Compound; Symmetry; Case; Functional; Surface energy [J/m2]
TaRu2; I41/amd; (001) surface, 12.0 Å film; DFT (PBEsol); 3.00